{"compound": "intermetallic MnAlPb", "space_group": "P4/nmm", "method": "PBEsol", "minimum optical phonon frequency ω_min at the Γ point (imaginary modes negative) [1/cm]": 69.56}
{"compound": "C29H23OP", "space_group": "Cc", "method": "PET-OMAD-S+D3(BJ) (machine-learned potential)", "remark": "doubtful: the cell isn't fully relaxed", "minimum optical phonon frequency ω_min at the Γ point (imaginary modes negative) [1/cm]": 27.13}